Simulation summary

Task: estimate the r2SCAN+rVV10 result for a Si atom (bonded to 3 C and Cl) of intact adsorbed SiMe3Cl on fluorinated wurtzite ZnO(10-10), with 11.9 F per nm² (coverage 0.75 per nm²) (remark: the surface is metastable, as it has a lower form; at best metastable, as a reacted form is lower; a bond of the surface opens).
Answer: min. Si-C bond distance 1.84 Å, maximum Si–C bond length 1.85 Å, interatomic distance between bonded Si and Cl atoms 2.17 Å and perpendicular height above the outermost heavy atom of the adsorbate-free substrate 2.5 Å